Computed values

An In atom (with a share of the trapped electrons; neighbours O at 2.02, 2.06, 2.13 and 2.14 Å; nearest metal In at 3.05 Å; 3.73 Å from the defect) at an O vacancy (charge 0; the missing O was bonded to 3 In and 1 Zn; nearest metals In at 1.6 Å, Zn at 1.8 Å, In at 2.0 Å, In at 2.9 Å and In at 3.7 Å) in amorphous In-Zn-O with In:Zn = 2:1 was studied in DFT-r2SCAN (remark: a learned potential made the glass; includes a lasting rearrangement of the glass), where its gain of s electrons in the atom's sphere (relative to the same atom without the defect) equals 0.07. Within RPBE//rev-vdW-DF2, (CH₃)₃CNH₂(ads) → CH₃C(CH₂)(CH₃)NH₂(ads) + H(ads) on MeCp-covered Ru(0001) (1.9 MeCp/nm²) (in-plane cell area 1.59 nm²) (remark: the clean surface's cell may differ in width) is found to have an energy of the transition state less that on the clean surface, both relative to the gas of 0.64 eV. O interstitial in 5:1:6 (In:Ga:Zn) amorphous In-Ga-Zn oxide was studied in DD-PBE0 (remark: a learned potential made the glass; not checked against measurements; it may sooner change its charge at some sites; a lower hop is often missed), where its standard deviation over sites of the lowest single-hop barrier (charge -2, the spare oxide ion moves on) equals 0.35 eV. Within optB88-vdW//rev-vdW-DF2, the reaction Al(C2H5)2(Cp)* → Al(C2H5)(Cp)* + C2H5* on Al-terminated NiAl(100) (remark: the same calculation in rev-vdW-DF2 missed its lab check) is found to have an energy of the transition state relative to the gas-phase reactant of -2.56 eV.